{"formula": "Ag₂La₄HgSn", "sg": "Pmmm, orthorhombic", "xc": "r2SCAN", "DOS within ~0.4 eV of EF [states/eV per atom]": 0.893}
{"formula": "TaPt₂Se₃Te₃(010) surface", "sg": "Cm, monoclinic", "case": "thickness t = 5.8 Å", "xc": "r2SCAN", "work function φ [eV]": 5.03}
{"formula": "Y₅Ge₃", "sg": "P6₃/mcm, hexagonal", "case": "Cd at the Ge position, 1 out of 12", "xc": "PBEsol", "DOS within ~0.4 eV of EF [states/eV per atom]": 0.721}
{"formula": "Zr3S5Te", "sg": "R3", "xc": "r2SCAN+rVV10", "remark": "doubtful: it includes the strain energy of another functional's geometry", "ΔEf [eV per atom]": -1.72}
{"formula": "NaAgGa₂S₄", "sg": "I4̄, tetragonal", "case": "neutral antisite Ag on the Ga sublattice (site 1 of 2), simulation box of 32 atoms", "xc": "MGGAC", "cell spin magnetic moment [μ_B]": 2, "maximum atom-resolved spin moment [μ_B]": 0.298}
{"formula": "BaZnPb", "sg": "P6₃/mmc, hexagonal", "case": "Cu at the Zn position, 1 out of 8", "xc": "r2SCAN", "energy of substitution [eV]": 0.51}
{"formula": "Hf4S2Se5Te", "sg": "Pm", "case": "Br substituting for Se (site 5 of 5), 1 in 10", "xc": "HSE06+D3(BJ)", "remark": "doubtful", "cell spin magnetic moment [μ_B]": 0.000, "maximum atom-resolved spin moment [μ_B]": 0.000}
{"formula": "δ-Pd₂Al₃", "case": "Zr at the Al position (6-fold site), 11.1% Zr-doped", "xc": "MVS", "DOS within ~0.4 eV of EF [states/eV per atom]": 0.308}
{"formula": "Cd₂Sn₂PSb₃", "sg": "C2, monoclinic", "xc": "PBEsol", "ΔEf [eV per atom]": 0.00}
{"formula": "WFe₄Al", "sg": "F4̄3m, cubic", "case": "Sn at the Al position, 1 out of 4", "xc": "r2SCAN", "energy of substitution [eV]": 1.00}
{"formula": "Sc2ZrAl5", "sg": "I4/mmm", "case": "(100) surface, 6.1 Å film", "xc": "mBEEF", "theoretical VBM–CBM gap [eV]": 0.00}
{"formula": "Si₂CGe", "sg": "Pmm2, orthorhombic", "case": "neutral Ge monovacancy (site 2 of 3), simulation box of 48 atoms", "xc": "r2SCAN", "DOS within ~0.4 eV of EF [states/eV per atom]": 0.109}
{"formula": "Ca₇Sn₂GeN₂", "sg": "Cmmm, orthorhombic", "case": "neutral antisite Sn on the Ca sublattice (site 1 of 4), simulation box of 24 atoms", "xc": "optB86b-vdW", "DOS within ~0.4 eV of EF [states/eV per atom]": 0.232}
{"formula": "ordered Ta₀.₇₅Nb₀.₂₅Fe₃", "sg": "Im3̄m, cubic", "xc": "OFR2", "remark": "doubtful: it includes the strain energy of another functional's geometry", "ΔEf [eV per atom]": 0.01}
{"formula": "NbWPd₂Si₂", "sg": "P2₁/m, monoclinic", "xc": "PBEsol", "min. optical phonon freq. at Γ (imag. as negative) [1/cm]": 86.08}
{"formula": "Li₁₂TaBi₃O₁₆", "sg": "R3m, rhombohedral", "xc": "HSE06", "enthalpy of mixing ΔH_mix from the I4̄3m end members Li₃BiO₄ and Li₃TaO₄ [meV/atom]": -0.497}
{"formula": "Mg₂Ir₂Al(100) surface", "sg": "Immm, orthorhombic", "case": "thickness t = 7.8 Å", "xc": "r2SCAN", "DOS within ~0.2 eV of EF [states/eV per atom]": 0.629}
{"formula": "MnFeAu4Zn2", "sg": "P4/mmm", "xc": "BEEF-vdW", "remark": "doubtful: it includes the strain energy of another functional's geometry", "enthalpy of mixing ΔH_mix from the Fm3̄m end members MnAu₂Zn and FeAu₂Zn [meV/atom]": -3.816}
{"formula": "dicesium selenide(010) surface", "sg": "Fdd2, orthorhombic", "case": "thickness t = 19.2 Å", "xc": "PBEsol", "ionization potential (IP) [eV]": 2.63}
{"formula": "SrPd₂GaSi(100) surface", "sg": "P4/nmm, tetragonal", "case": "thickness t = 4.3 Å", "xc": "PBEsol", "work function φ [eV]": 3.44}
{"formula": "strontium lutetium oxide", "sg": "Cmcm, orthorhombic", "case": "neutral antisite Lu on the Sr sublattice, 28-atom cell, chemical potentials of the pure elements", "xc": "r2SCAN-L", "remark": "doubtful: it includes the strain energy of another functional's geometry", "formation energy E_f [eV]": 0.72}
{"formula": "AgZn₄", "sg": "I4/mmm, tetragonal", "xc": "HSE12", "theoretical VBM–CBM gap [eV]": 0.00}
{"formula": "Y₂PTe", "sg": "R3̄m, rhombohedral", "case": "As at the P position, 25% As-doped", "xc": "PBEsol", "DOS within ~0.4 eV of EF [states/eV per atom]": 0.345}
{"formula": "Lu₂CAt₂", "sg": "P3̄m1, trigonal", "xc": "r2SCAN+D3(BJ)", "cell length a [Å]": 3.819, "cell parameter along the c axis [Å]": 10.57, "mass per unit volume [g/cm^3]": 9.728, "mean nearest-neighbour distance [Å]": 2.770, "mean separation ⟨d⟩ between lutetium and its 3 closest neighbors [Å]": 2.532}
{"formula": "TiRhAs", "sg": "F4̄3m, cubic", "xc": "r2SCAN", "electron band mass [m₀]": 0.62}
{"formula": "Zr₃Co₂PdAl₃", "sg": "P31m, trigonal", "case": "neutral antisite Pd on the Zr sublattice, 27-atom cell, chemical potentials of the pure elements", "xc": "LDA", "remark": "doubtful: it includes the strain energy of another functional's geometry", "formation energy E_f [eV]": 1.37}
{"formula": "Sr₃MgV₂O₉", "sg": "P3̄m1, trigonal", "case": "Si at the vanadium position, 1 out of 6", "xc": "PBEsol", "energy of substitution [eV]": 1.01}
{"formula": "PdAu₆Cu", "sg": "P4/mmm, tetragonal", "case": "neutral O at an interstitial site, 32-atom cell, chemical potentials of the pure elements", "xc": "MACE-MPA-0 (machine-learned potential)", "formation energy E_f [eV]": 1.05}
{"formula": "Ca₄YIn₅(110) surface", "sg": "P4/mmm, tetragonal", "case": "thickness t = 8.0 Å", "xc": "HISS", "remark": "doubtful: it includes the strain energy of another functional's geometry", "surface energy [J/m²]": 0.75}
{"formula": "ScInGaAlO₆", "sg": "R3, rhombohedral", "xc": "WC", "theoretical VBM–CBM gap [eV]": 2.71}
{"formula": "rutile ruthenia", "case": "Si at the O position, 1 out of 16", "xc": "r2SCAN", "energy of substitution [eV]": 5.22}
{"formula": "manganese(II) antimonate(112̄0) surface", "sg": "P3̄1m, trigonal", "case": "thickness t = 7.8 Å", "xc": "PBEsol", "maximum atom-resolved spin moment [μ_B]": 4.201}